DFT results

[LAK on r²SCAN geometries] amorphous InGaZnO4 of low density (5.24 g/cm³), O atom (bonded to 1 In and 2 Ga; 2.70 Å from the defect) at an O vacancy holding one H (charge -1; as H on metal; the missing O was bonded to 1 In, 1 Ga and 1 Zn; nearest metals Zn at 1.6 Å, Ga at 2.1 Å, In at 2.7 Å, In at 3.6 Å and In at 3.7 Å) (remark: such values missed their lab check; a learned potential made the glass; metals trap two of the electrons, and in HSE06 such forms are almost never as stable as charge +1; includes a lasting rearrangement of the glass): ¹⁷O quadrupolar coupling constant C_Q = 5.45 MHz